Calculated properties

Crystal, Symmetry, Theory, Modulus of elasticity in shear [GPa], Tensile modulus [GPa]
Na4CdP2, "P21/m, no. 11", r²SCAN+rVV10, 17, 42
MnScGaS4, Pnma, r2SCAN meta-GGA, 32, 82
SrBe3O4, "P-62c, no. 190", r2SCAN meta-GGA, 85, 214
CdAl2SiN4, "Pmn21, no. 31", r²SCAN+rVV10, 113, 286
K5AlO4, "Pca21, no. 29", r2SCAN meta-GGA, 13, 36
KLa2Mn2O7, I4/mmm, r2SCAN meta-GGA, 77, 199
BaCu14O8, F222, r²SCAN+U, 6, 17
Ba3NiO4, "P42/mmc, no. 131", r²SCAN+U, 45, 116
Hf3O2, "R-3c, no. 167", r2SCAN meta-GGA, 119, 298
Lu2Cu6In3GaO12, "P-31m, no. 162", r²SCAN+U, 41, 112
Ag2CuSbTe4, "I-42m, no. 121", r²SCAN+rVV10, 12, 33
WC-type tantalum monoarsenide, -, r2SCAN meta-GGA, 113, 282
Mg2ZnIn2GaAs3Se3, Pmm2, r2SCAN meta-GGA, 26, 67
Rb12Th6P2Se17, "P1, no. 1", r²SCAN+rVV10, 16, 40
ZnAl4P4S, "P3m1, no. 156", r2SCAN meta-GGA, 47, 119
CaLa2Si2S2, "R-3m, no. 166", r2SCAN meta-GGA, 39, 100